Simulation summary

1. NiPd5 [P-6m2, #187]: r²SCAN density 11.32 g/cc, ΔE vs. competing phases 43 meV/atom, cohesion energy 4.16 eV/atom, DOS at the Fermi level 1.06 per eV per atom
2. SiSn3 [P21/c, #14]: r²SCAN density 5.04 g/cc, ΔE vs. competing phases 66 meV/atom, cohesion energy 3.55 eV/atom, DOS at the Fermi level 0.01 per eV per atom
3. Ga2MgO5Zn [P2/m, #10], spin-restricted: r²SCAN+U density 5.66 g/cc
4. CuHgO2 [P21/c, #14]: r²SCAN+rVV10 density 9.68 g/cc, cohesion energy 3.23 eV/atom
5. Fe12Ga5GeV6 [Pmmm, #47]: r²SCAN density 7.99 g/cc, ΔE vs. competing phases 35 meV/atom, cohesion energy 4.42 eV/atom, DOS at the Fermi level 0.37 per eV per atom
6. Ag2AlBO4 [Pna21, #33]: r²SCAN density 5.01 g/cc, ΔE vs. competing phases 123 meV/atom, cohesion energy 5.17 eV/atom
7. La2PtP2O2 [P-421m], no spin: r²SCAN+rVV10 density 7.02 g/cc, cohesion energy 6.38 eV/atom
8. spinel cobalt rhodium oxide: r²SCAN+U density 7.04 g/cc, ΔE vs. competing phases -44 meV/atom
9. B2NTi4 [P-3m1, #164]: r²SCAN density 4.61 g/cc, cohesion energy 6.17 eV/atom, DOS at the Fermi level 0.752 per eV per atom
10. B9Br3HN9Sb2 [C2, #5]: r²SCAN+rVV10 density 3.38 g/cc, ΔE vs. competing phases 51 meV/atom, cohesion energy 5.79 eV/atom
11. FeMg2W [P4/nmm, #129]: r²SCAN density 6.59 g/cc, ΔE vs. competing phases 57 meV/atom, cohesion energy 3.96 eV/atom, DOS at the Fermi level 0.47 per eV per atom
12. GeV2O5 [Fddd]: r²SCAN+U density 4.42 g/cc, ΔE vs. competing phases 18 meV/atom